We ran r²SCAN on Ag4CdGe2S7 [Cc] and found that its occupation n_4p per Ge atom is 2.2, its occupation n_3p per S atom is 4.8 and its barycentre of the filled part of the S 3p band referenced to the valence band edge Ev is -3.08 eV. When Al₃Ni₄Li [No. 123] is calculated with r²SCAN, the occupation n_3d per Ni atom is 9.0, the occupied Ni 3d band center relative to the Fermi level is -2.17 eV, the occupation n_3p per Al atom is 2.4 and the occupied Al 3p band center relative to the Fermi level is -4.40 eV. We ran r²SCAN+rVV10 on Au₂Ce₃Sb₃ [No. 194] and found that its occupation n_5d per Ce atom is 2.1, its occupied Ce 5d band center relative to the Fermi level is -2.75 eV, its occupation n_4f per Ce atom is 1.2, its occupied Ce 4f band center relative to the Fermi level is -0.42 eV, its occupation n_5d per Au atom is 9.6 and its occupied Au 5d band center relative to the Fermi level is -5.18 eV. We ran r²SCAN on Ga₃Pt₄PdY₂ [No. 115] and found that its occupation n_4s per Ga atom is 1.2, its occupied Ga 4s band center relative to the Fermi level is -7.15 eV, its occupation n_4p per Ga atom is 2.3 and its occupied Ga 4p band center relative to the Fermi level is -3.69 eV. When IrFe₄Hf₅ [No. 123] is calculated with r²SCAN, the occupation n_5d per Hf atom is 3.1, the occupied Hf 5d band center relative to the Fermi level is -2.56 eV, the occupation n_3d per Fe atom is 6.9, the occupied Fe 3d band center relative to the Fermi level is -1.66 eV, the occupation n_5d per Ir atom is 7.9 and the occupied Ir 5d band center relative to the Fermi level is -3.75 eV. When InCsP₂O₇ [No. 14] is calculated with r²SCAN, the occupation n_3p per P atom is 1.1, the barycentre of the filled part of the P 3p band referenced to the valence band edge Ev is -5.03 eV, the occupation n_2p per O atom is 5.0 and the barycentre of the filled part of the O 2p band referenced to the valence band edge Ev is -2.60 eV. We ran r²SCAN+rVV10 on La2Y3ScTe6 [C2/m] and found that its occupation n_5d per La atom is 2.3, its occupation n_4f per La atom is 0.2, its occupied La 4f band center relative to the Fermi level is -1.98 eV, its occupation n_4d per Y atom is 2.2, its occupation n_3d per Sc atom is 1.9 and its occupied Sc 3d band center relative to the Fermi level is -2.51 eV. When Y₈GeSb₄Se₃ [No. 166] is calculated with r²SCAN+rVV10, the occupation n_5s per Sb atom is 1.5, the occupied Sb 5s band center relative to the Fermi level is -9.71 eV, the occupation n_5p per Sb atom is 3.9, the occupied Sb 5p band center relative to the Fermi level is -2.77 eV, the occupation n_4p per Se atom is 4.7 and the occupied Se 4p band center relative to the Fermi level is -4.82 eV. When ordered Rb₁.₅K₀.₅NpTe₃ [No. 12] is calculated with r²SCAN+rVV10, the occupation n_4p per Rb atom is 6.0, the barycentre of the filled part of the Rb 4p band referenced to the valence band edge Ev is -11.07 eV, the occupation n_3p per K atom is 6.0, the barycentre of the filled part of the K 3p band referenced to the valence band edge Ev is -13.16 eV, the occupation n_6d per Np atom is 2.3 and the occupation n_5f per Np atom is 4.0. When AgK₅O₂Se [No. 123] is calculated with r²SCAN+rVV10, the occupation n_4p per Se atom is 5.3 and the barycentre of the filled part of the Se 4p band referenced to the valence band edge Ev is -0.93 eV. When CaMnRhAs2 [I-4m2] is calculated with r²SCAN, the occupation n_3d per Mn atom is 5.6, the occupied Mn 3d band center relative to the Fermi level is -3.16 eV, the occupation n_4d per Rh atom is 8.4, the occupied Rh 4d band center relative to the Fermi level is -2.91 eV, the occupation n_4s per As atom is 1.7 and the occupied As 4s band center relative to the Fermi level is -11.80 eV. When C₁₁H₁₁AgN₂O₃S [No. 2] is calculated with r²SCAN+rVV10, the occupation n_2p per N atom is 3.2, the barycentre of the filled part of the N 2p band referenced to the valence band edge Ev is -5.45 eV, the occupation n_1s per H atom is 0.7, the barycentre of the filled part of the H 1s band referenced to the valence band edge Ev is -6.09 eV, the occupation n_3p per S atom is 1.4 and the barycentre of the filled part of the S 3p band referenced to the valence band edge Ev is -6.94 eV. We ran r²SCAN on GaCuPt₂Sr [No. 119] and found that its occupation n_4p per Ga atom is 2.2 and its occupied Ga 4p band center relative to the Fermi level is -3.70 eV. We ran r²SCAN+rVV10 on C₁₅H₁₁Cl₂NO₂ [No. 2] and found that its occupation n_2p per C atom is 2.7, its barycentre of the filled part of the C 2p band referenced to the valence band edge Ev is -5.10 eV, its occupation n_1s per H atom is 0.7, its barycentre of the filled part of the H 1s band referenced to the valence band edge Ev is -6.03 eV, its occupation n_2p per O atom is 4.6 and its barycentre of the filled part of the O 2p band referenced to the valence band edge Ev is -3.46 eV. When C6H9N3S3 [P63/m] is calculated with r²SCAN+rVV10, the occupation n_2p per C atom is 2.7, the barycentre of the filled part of the C 2p band referenced to the valence band edge Ev is -5.14 eV, the occupation n_1s per H atom is 0.7, the barycentre of the filled part of the H 1s band referenced to the valence band edge Ev is -5.24 eV, the occupation n_2p per N atom is 3.5 and the barycentre of the filled part of the N 2p band referenced to the valence band edge Ev is -3.55 eV. When Zr2FeCo [P4/mmm] is calculated with r²SCAN, the occupation n_4d per Zr atom is 3.2, the occupied Zr 4d band center relative to the Fermi level is -2.23 eV, the occupation n_3d per Fe atom is 6.9, the occupied Fe 3d band center relative to the Fermi level is -1.57 eV, the occupation n_3d per Co atom is 7.8 and the occupied Co 3d band center relative to the Fermi level is -2.26 eV. When Ba2MgAg4In3 [P-4m2] is calculated with r²SCAN, the occupation n_5p per In atom is 2.8 and the occupied In 5p band center relative to the Fermi level is -1.89 eV. When Pb₃GeBr₈ [No. 166] is calculated with r²SCAN+rVV10, the occupation n_4p per Br atom is 5.3 and the barycentre of the filled part of the Br 4p band referenced to the valence band edge Ev is -1.94 eV. When AlNbTi₂B₈ [No. 191] is calculated with r²SCAN, the occupation n_2p per B atom is 2.6 and the occupied B 2p band center relative to the Fermi level is -5.67 eV. When Ni₁₂Ge₃Sb [No. 123] is calculated with r²SCAN, the occupation n_5s per Sb atom is 1.6, the occupied Sb 5s band center relative to the Fermi level is -11.18 eV, the occupation n_5p per Sb atom is 3.5 and the occupied Sb 5p band center relative to the Fermi level is -5.72 eV. We ran r²SCAN on LaRh2B2 [Fddd] and found that its occupation n_2p per B atom is 2.3 and its occupied B 2p band center relative to the Fermi level is -3.86 eV. We ran r²SCAN on Ga₂In₃Ag₆ [No. 2] and found that its occupation n_4s per Ga atom is 1.4, its occupied Ga 4s band center relative to the Fermi level is -6.15 eV, its occupation n_4p per Ga atom is 2.3 and its occupied Ga 4p band center relative to the Fermi level is -3.28 eV. We ran r²SCAN+rVV10 on C₁₆H₁₂N₂O₂ [No. 2] and found that its occupation n_2p per C atom is 2.7, its barycentre of the filled part of the C 2p band referenced to the valence band edge Ev is -5.19 eV, its occupation n_1s per H atom is 0.7, its barycentre of the filled part of the H 1s band referenced to the valence band edge Ev is -6.16 eV, its occupation n_2p per O atom is 4.7 and its barycentre of the filled part of the O 2p band referenced to the valence band edge Ev is -3.00 eV. We ran r²SCAN+rVV10 on ZrCeBa₃S₆ [No. 167] and found that its occupation n_3p per S atom is 5.0 and its barycentre of the filled part of the S 3p band referenced to the valence band edge Ev is -3.69 eV. We ran r²SCAN on double perovskite WCaBa₂O₆ [No. 225] and found that its occupation n_5p per Ba atom is 5.9, its barycentre of the filled part of the Ba 5p band referenced to the valence band edge Ev is -10.82 eV, its occupation n_5d per W atom is 3.1, its barycentre of the filled part of the W 5d band referenced to the valence band edge Ev is -3.86 eV, its occupation n_2p per O atom is 5.1 and its barycentre of the filled part of the O 2p band referenced to the valence band edge Ev is -1.82 eV. When CuKP₃O₉ [No. 1] is calculated with r²SCAN+U, the occupation n_3p per K atom is 6.0, the barycentre of the filled part of the K 3p band referenced to the valence band edge Ev is -11.13 eV, the occupation n_3d per Cu atom is 9.1, the barycentre of the filled part of the Cu 3d band referenced to the valence band edge Ev is -3.16 eV, the occupation n_3p per P atom is 1.1 and the barycentre of the filled part of the P 3p band referenced to the valence band edge Ev is -6.11 eV. We ran r²SCAN+rVV10 on C₁₈H₁₄ClNO₄ [No. 2] and found that its occupation n_2p per N atom is 3.3, its barycentre of the filled part of the N 2p band referenced to the valence band edge Ev is -6.30 eV, its occupation n_3p per Cl atom is 5.2 and its barycentre of the filled part of the Cl 3p band referenced to the valence band edge Ev is -2.64 eV. We ran r²SCAN on Cu2Ga2Se3S [C2] and found that its occupation n_3d per Cu atom is 9.8, its barycentre of the filled part of the Cu 3d band referenced to the valence band edge Ev is -1.88 eV, its occupation n_4s per Ga atom is 1.0, its barycentre of the filled part of the Ga 4s band referenced to the valence band edge Ev is -8.08 eV, its occupation n_4p per Ga atom is 1.7 and its occupation n_4p per Se atom is 4.6. We ran r²SCAN+U on KPuS₂O₈ [No. 2] and found that its occupation n_3p per K atom is 6.0, its barycentre of the filled part of the K 3p band referenced to the valence band edge Ev is -12.37 eV, its occupation n_6d per Pu atom is 1.1, its barycentre of the filled part of the Pu 6d band referenced to the valence band edge Ev is -6.02 eV, its occupation n_5f per Pu atom is 5.2 and its barycentre of the filled part of the Pu 5f band referenced to the valence band edge Ev is -0.80 eV. When GaMnCrC [No. 186] is calculated with r²SCAN, the occupation n_3d per Cr atom is 5.1, the occupied Cr 3d band center relative to the Fermi level is -2.58 eV, the occupation n_3d per Mn atom is 5.6, the occupied Mn 3d band center relative to the Fermi level is -3.05 eV, the occupation n_4s per Ga atom is 1.2 and the occupied Ga 4s band center relative to the Fermi level is -6.68 eV. When GaInYLa [No. 216] is calculated with r²SCAN, the occupation n_5s per In atom is 1.2, the occupied In 5s band center relative to the Fermi level is -5.62 eV, the occupation n_5p per In atom is 2.0, the occupied In 5p band center relative to the Fermi level is -1.75 eV, the occupation n_4s per Ga atom is 1.3 and the occupied Ga 4s band center relative to the Fermi level is -6.04 eV. When In₅Pd₆Hf [No. 65] is calculated with r²SCAN, the occupation n_5p per In atom is 2.2 and the occupied In 5p band center relative to the Fermi level is -3.74 eV.